Calculated properties

crystal  symmetry  system  theory  remark  result  observed
InGaAs2  P3m1  -  PBEsol  -  unit-cell parameter a 4.147 angstrom; length of lattice vector c 6.852 angstrom; mass density 5.441 g/cm3; average nearest-neighbor distance ⟨d_NN⟩ 2.510 angstrom; mean bond length at the In site for 4-fold coordination 2.598 angstrom  -
Sb₃GaSe₄Te₂  -  atomically thin sheet  PBE  doubtful  electron affinity χ 4.60 eV  -
Zn₅CdS₃O₃  P3m1, no. 156  -  r2SCAN  -  harmonic average of the effective mass of holes over crystal directions 0.424 m₀; G_Hill 28.07 GPa; aggregate Young's modulus Y (VRH) 76.73 GPa; elastic modulus C11 138.0 GPa; elastic modulus C12 74.94 GPa; elastic modulus C13 67.44 GPa  -
ordered In₀.₅Al₀.₁₂₅Ga₀.₃₇₅P  P3m1, no. 156  -  PBEsol  -  volume per atom 22.7 Å3/atom  -
Hg3ZnSe2Te2  Pm  -  WC  doubtful: it includes the strain energy of another functional's geometry  formation enthalpy -0.20 eV atom⁻¹  -
Al₃CuAg  P3m1, no. 156  (112̄0) surface, film 6.3 angstroms in thickness  r2SCAN  -  surface energy γ 0.94 J/m2  -
Ni₆PGaSn  P6̄, no. 174  -  PBE  -  mass density 8.339 g/cm3; average nearest-neighbor distance ⟨d_NN⟩ 2.334 angstrom; unit-cell parameter a 6.380 angstrom; length of lattice vector c 3.229 angstrom; mean bond length at the Sn site for 9-fold coordination 2.604 angstrom; mean bond length at the Ga site for 9-fold coordination 2.489 angstrom  -
GaGe₂SbTe₅  P3m1, no. 156  neutral point defect Ga_{Ge} (site 1 of 2), 36-atom supercell  vdW-DF-cx  -  average DOS within approximately ±0.4 eV of the Fermi level 0.349 states/eV per atom  -
sulvanite-type copper niobium selenide  -  -  PBE  -  static ε_r 7.6  -
RuTaO₄  Cmmm, no. 65  (100) surface, film 6.4 angstroms in thickness  LDA  -  average nearest-neighbor distance ⟨d_NN⟩ 1.903 angstrom; film thickness measured between the outermost atomic centers 5.864 angstrom; shortest nearest-neighbor distance 1.819 angstrom  -
GeBiSbTe4  R3m  sheet, 1 layer  r²SCAN+rVV10  doubtful  electron affinity χ 4.08 eV  -
Au₂Na  I4₁/amd, no. 141  neutral point defect Au_{Na}, in-plane strain: -0.5% biaxial, plane: (001), cell size: 24 atoms, μ_Na at the Na-rich limit  MACE-MPA-0 (machine-learned potential)  -  E_f 1.85 eV  -
Mo₆C₅  C2/m, no. 12  (110) surface, film 13.3 angstroms in thickness  PBE  -  vacuum work function 3.97 eV  -
AlGaInAs₃  P3m1, no. 156  (112̄0) surface, film 4.2 angstroms in thickness  LDA  -  electron affinity χ 3.71 eV  -
zinc-blende AlP  F-43m  (110) surface, 9.7 Å film  PBE0@PBE  -  calculated smallest valence-to-conduction band gap at the same k-point 2.682 eV  bulk AlP (F-43m): smallest direct gap = 3.55 eV (300 K)
ordered In₀.₅Ga₀.₅As₀.₅Sb₀.₅  P3m1, no. 156  (112̄0) surface, film 8.6 angstroms in thickness  PBEsol  -  surface energy γ 0.46 J/m2  -
GeTe (germanium telluride)  P4/nmm, no. 129  -  PBEsol  -  unit-cell parameter a 4.177 angstrom; length of lattice vector c 5.899 angstrom; mass density 6.460 g/cm3; average nearest-neighbor distance ⟨d_NN⟩ 2.944 angstrom; shortest nearest-neighbor distance 2.944 angstrom  GeTe (rhombohedral, low-temperature, R3m): density = 6.29 g/cm³ (x-ray density)
WSSe  Imm2  sheet, 1 layer  PET-OMAD-S+D3(BJ) (machine-learned potential)  -  cleaving energy 0.90 J/m2  -
GaAlN2  R-3m  (11-20) surface, 4.4 Å film  PBE  -  vacuum work function 4.53 eV  -
Ge₅Si₇  Cm, no. 8  neutral point defect V_{Si} (site 2 of 7), 36-atom supercell  LDA  -  calculated energy gap between occupied and unoccupied states 0.000 eV  -
low cristobalite (silica)  -  -  PBE  -  unit-cell parameter a 5.083 angstrom; length of lattice vector c 7.096 angstrom; mass density 2.177 g/cm3; average nearest-neighbor distance ⟨d_NN⟩ 1.626 angstrom; shortest nearest-neighbor distance 1.626 angstrom  a = 4.96, c = 6.94 Å (α-cristobalite), density = 2.3 g/cm³ (cristobalite, listed as specific gravity)
ordered In₀.₄Ga₀.₂Al₀.₄Sb  Cm, no. 8  point defect Sn_{In}, 1/6 substitution  PET-OMAD-S (machine-learned potential)  -  substitution energy E_sub 0.27 eV  -
Ni₂PdPtSi₂Ge₂  Pm, no. 6  -  LDA  doubtful: it includes the strain energy of another functional's geometry  formation enthalpy -0.51 eV atom⁻¹  -
monoclinic indium germanate  -  (110) surface, film 5.3 angstroms in thickness  PET-OMAD-S (machine-learned potential)  -  surface energy γ 1.00 J/m2  -